[r2SCAN] SrCa7Ni4 (P1): density of states within about 0.4 eV of the Fermi level = 0.786 states/eV per atom, energy of mixing from Ca2Ni and Sr2Ni in the C2/m structure = 4.444 meV/atom
[r²SCAN+rVV10] cubic Sc6Al2O (Fm-3m), substitutional sulfur impurity at the oxygen site, 1 of 4 replaced: density of states within about 0.4 eV of the Fermi level = 0.945 states/eV per atom